Computed values

Calculations on the initial uptake of HfCl4 after the inhibitor bis(dimethylamino)dimethylsilane (100 Pa; a full layer wherever it stays) on bare W(110) vs. amorphous Si3N4 (4.3 nm⁻² NH2, 4.3 nm⁻² NH) (precursor at 10 Pa) with transition-state theory on r2SCAN+rVV10 (no better than guessing on published processes) (remark: this method missed its lab check on sticking probabilities; first steps on ideal surfaces, not a film's selectivity; one patch of a glass that a learned potential made; the slab has a lower form; this approach missed its lab check on selectivity; uptake on Si3N4 may be too high; uptake on W(110) is rough) yield a log10 of the uptake rate on W(110) over that on Si3N4 (150 °C) of -3.5.